First-principles data

According to GGA-PBEsol, the band of the rock of CH3 bonded to N (the 2nd highest in wavenumber of 3 such; 3 modes per cell) at the reacting site after the step O-H* + HfCp(NMe2)3 → O-Hf(NMe2)3* + CpH on low-cristobalite SiO2(101) (single-silanol coverage: 4.9 nm⁻²) (supercell cross-section 1.6 nm²) (remark: such values missed their lab check in r2SCAN+rVV10; the product may have lower forms) has an intensity-weighted centroid of the harmonic frequencies of 1132 cm⁻¹.